Simulation summary

* CHC on CO-precovered Rh(111) (6.0 CO/nm²), surface cell area 1.01 nm²: rev-vdW-DF2 smallest bond length between C of the adsorbate and Rh of the surface 1.93 Å, length of the C–C bond in the adsorbed state 1.37 Å, r(C–H) within the adsorbate 1.09 Å